{"formula": "chlorine-passivated Si0.5Ge0.5(100)-2×1 surface with a single Cl bonded to every dimer atom", "case": "etch step (*Si)GeCl3 + H(g) → *Si• + GeHCl3(g) (H• breaking the last Ge-Si back bond, from the Ge side; once the site has reacted with 2 Cl2), at a site with one Ge that starts bonded to Cl at 2.18, Cl at 2.18, Cl at 2.20, Cl at 2.77 and Si at 2.53 Å, whose 2.53 Å bond breaks, 1.22 nm² cell", "xc": "r²SCAN+rVV10", "remark": "includes the strain of a crowded layer; its k-points omit Γ, so the gap may be too wide; one random arrangement of the alloy", "slab valence band maximum (VBM) including surface states, relative to vacuum, before reaction [eV]": -6.57, "E_LUMO − E_vac of the slab before reaction [eV]": -5.03}
{"formula": "hydroxylated monoclinic HfO2(001), with 7.6 bridging OH per nm²", "case": "reaction O-H* + O-AlMe2* → (O)2AlMe* + CH4 (later ligand exchange; following O-H* + AlMe3 → O-AlMe2* + CH4; the grafted Al is bonded to two O and one OH of the surface), 1.06 nm² cell", "xc": "r²SCAN+rVV10", "highest occupied orbital energy E_HOMO of the unreacted slab (vacuum level at zero) [eV]": -6.19, "vacuum-referenced LUMO level of the slab prior to the reaction [eV]": -2.39, "outward dipole change Δμ per cell (TS − initial surface) [e Å]": 0.13}
{"formula": "(101) face of α-cristobalite (SiO2) bearing 4.9 single silanols (≡Si–OH) per square nanometre", "case": "reaction Zn-O-H* + Zr(NMe2)4 → Zn-O-Zr(NMe2)3* + HNMe2 (next cycle's ligand exchange; following O-H* + ZnMe2 → O-ZnMe* + CH4 and then O-ZnMe* + H2O → O-Zn(OH)* + CH4; the grafted Zn is bonded to one O and one OH of the surface), A_cell = 1.63 nm²", "xc": "r²SCAN+rVV10", "highest occupied orbital energy E_HOMO of the unreacted slab (vacuum level at zero) [eV]": -7.45, "vacuum-referenced LUMO level of the slab prior to the reaction [eV]": -1.85, "outward dipole change Δμ per cell (TS − initial surface) [e Å]": 0.77}
{"formula": "fluorinated bixbyite In2O3(111), with 10.1 F per nm²", "case": "etch step *InF3 + HF(g) → *InF3-F + H (on 1 O) (HF splitting its H-F bond), at a site with one In that starts bonded to O at 2.09, O at 2.17, O at 2.29, F at 2.11, F at 2.16 and F at 2.24 Å, 1.78 nm² cell", "xc": "r²SCAN+rVV10", "remark": "one edge is a state of the slab's back; the surface has many forms, and lower ones may exist", "slab valence band maximum (VBM) including surface states, relative to vacuum, before reaction [eV]": -7.67, "E_LUMO − E_vac of the slab before reaction [eV]": -6.16}
{"formula": "Ge(111) surface with each topmost Ge atom bonded to one H atom", "case": "etch step (*Ge)GeF3 → *GeF + GeF2(g) (GeF2 leaving), A_cell = 1.25 nm²", "xc": "r²SCAN+rVV10", "remark": "its k-points omit Γ, so the gap may be too wide", "slab valence band maximum (VBM) including surface states, relative to vacuum, before reaction [eV]": -5.56, "E_LUMO − E_vac of the slab before reaction [eV]": -4.08, "highest occupied energy level of the slab relative to vacuum after the reaction step and removal of any gaseous product [eV]": -4.99}
{"formula": "hydroxylated α-Al2O3(0001), with 15.3 bridging OH per nm²", "case": "reaction O-H* + SiMe4 → O-SiMe3* + CH4 (first ligand exchange), 1.37 nm² cell", "xc": "r²SCAN+rVV10", "highest occupied orbital energy E_HOMO of the unreacted slab (vacuum level at zero) [eV]": -5.57, "vacuum-referenced LUMO level of the slab prior to the reaction [eV]": -0.60, "highest occupied level of the slab relative to the vacuum level after the reaction and removal of any gaseous product [eV]": -4.54, "vacuum-aligned lowest empty level of the slab after reaction and purge of any gaseous product [eV]": -0.58}
{"formula": "(0001)-oriented AlN whose top aluminum layer is 75% OH-capped and 25% H2O-capped", "case": "etch step *Al + *OH + HCl(g) → *Al-Cl + H2O(g) (HCl turning OH into H2O), A_cell = 1.00 nm²", "xc": "r²SCAN+rVV10", "remark": "one edge is a state of the slab's back; the polar slab has an unscreened field; the surface is metastable, as it has a lower form", "slab valence band maximum (VBM) including surface states, relative to vacuum, before reaction [eV]": -6.93, "E_LUMO − E_vac of the slab before reaction [eV]": -3.46}
{"formula": "2×2 Al-adatom reconstruction of clean AlN(0001)", "case": "neutral Sb atom on N's site, A_cell = 1.00 nm²", "xc": "r²SCAN+rVV10", "remark": "includes a rearrangement of the surface; its k-points omit Γ, so the gap may be too wide", "highest occupied level of the slab with Sb in the second atomic layer, relative to vacuum [eV]": -4.83, "lowest unoccupied level of the slab with antimony in the second atomic layer, relative to vacuum [eV]": -3.50, "highest occupied level of the slab (with Sb in the fourth atomic layer, relative to vacuum) [eV]": -4.36, "lowest unoccupied level of the slab (with Sb in the fourth atomic layer, relative to vacuum) [eV]": -3.10}
{"formula": "(10-10) surface of β-Si3N4 terminated by NH2 (4.5 nm⁻²) and NH (4.5 nm⁻²)", "case": "etch step (*N)3Si(OH) + H2O(g) → (*N)2Si(OH)2 + *NH (H2O breaking the Si-N back bond, with a neighbouring group of the surface as the proton's relay), A_cell = 1.32 nm²", "xc": "r²SCAN+rVV10", "slab valence band maximum (VBM) including surface states, relative to vacuum, before reaction [eV]": -4.98, "E_LUMO − E_vac of the slab before reaction [eV]": -0.76, "change in outward dipole moment per cell from the initial surface to the adsorbed products [e Å]": -0.12}
{"formula": "Si(001) 2x1 (rest of the surface covered with H)", "case": "reaction GeH3SiH3(g) → GeH2SiH3* + H* (dissociative adsorption) at the two atoms of one dimer (bare Si and bare Si), A_cell = 2.36 nm²", "xc": "r²SCAN+rVV10", "remark": "its k-points omit Γ, so the gap may be too wide", "highest occupied orbital energy E_HOMO of the unreacted slab (vacuum level at zero) [eV]": -5.15, "vacuum-referenced LUMO level of the slab prior to the reaction [eV]": -3.98}
{"formula": "clean (110) face of GeO2 in the tetragonal rutile structure", "case": "etch step *GeBr + HBr(g) → *GeBr-Br + H (on 1 O) (HBr splitting its H-Br bond; once the site has reacted with 1 HBr), A_cell = 1.07 nm²", "xc": "r²SCAN+rVV10", "remark": "sensitive to the slab's thickness", "slab valence band maximum (VBM) including surface states, relative to vacuum, before reaction [eV]": -7.97, "E_LUMO − E_vac of the slab before reaction [eV]": -5.82}
{"formula": "clean AlAs(001)-c(4×4)β", "case": "reaction In(CH3)3(g) → In(CH3)2* + CH3* (dissociative adsorption) at the two atoms of one dimer (bare As and bare As), the dimer is the middle one of its block, 1.28 nm² cell", "xc": "r²SCAN+rVV10", "remark": "its k-points omit Γ, so the gap may be too wide", "highest occupied orbital energy E_HOMO of the unreacted slab (vacuum level at zero) [eV]": -5.33, "vacuum-referenced LUMO level of the slab prior to the reaction [eV]": -4.15}